LiBiS2 [R-3m] | r²SCAN | ΔEf -0.85 eV per atom
Y7ZnZr8N16 [#2] | r²SCAN | ΔEf -1.85 eV per atom
Ba2In [#62] | r2SCAN+rVV10 | ΔEf -0.43 eV per atom
Sr2SnO4 [P42/ncm] | r2SCAN+rVV10 | ΔEf -2.72 eV per atom
Hg3ZnSe4 [#121] | r2SCANh | ΔEf -0.44 eV per atom
TlFe(BO3)2 [#148] | r2SCAN+U | ΔEf -2.00 eV per atom
Mg4OF6 [#137] | r²SCAN | ΔEf -3.59 eV per atom
Ag2SnSe2S [Cmc21] | r²SCAN | ΔEf -0.29 eV per atom
Cu4TiS4 [#121] | HSE | ΔEf -0.76 eV per atom
ThMgPb [#139] | r²SCAN | ΔEf -0.39 eV per atom
LuRh3B2 [#191] | r²SCAN | ΔEf -0.76 eV per atom
DyTiSi [#129] | r²SCAN | ΔEf -0.74 eV per atom
NaRh2Sn [#194], without spin polarization | r²SCAN | ΔEf 0.00 eV per atom
Sn2Ge2O7 [#2] | r²SCAN | ΔEf -1.68 eV per atom
CaB2C6 [#65] | r2SCAN+rVV10 | ΔEf -0.21 eV per atom
LaThCo4 [#216], without spin polarization | r²SCAN | ΔEf 0.12 eV per atom